[GGA-PBE] KCuSn3 in I4mm: E_form = -0.14 eV atom⁻¹
[GGA-PBE] Co2S3 in R-3c: E_form = -0.43 eV atom⁻¹; vs experimental value: Co2S3 (phase not stated): formation enthalpy = -51 kcal/mol (298 K)